{"compound": "Rh5Pt2", "space_group": "I4/mmm", "system": "(103) surface", "method": "DFT (r2SCAN)", "surface energy [J/m2]": 2.27}
{"compound": "Lu5Pt3 (10-10)", "space_group": "P63/mcm", "method": "DFT (r2SCAN)", "surface energy [J/m2]": 1.30}
{"compound": "FeO", "space_group": "C2/m", "system": "(10-1) surface", "method": "DFT (r2SCAN)", "remark": "perhaps lowered by a distortion", "surface energy [J/m2]": 0.51}
{"compound": "BeGd2O5Sr (021)", "space_group": "Pnma", "method": "DFT (r2SCAN)", "surface energy [J/m2]": 0.99}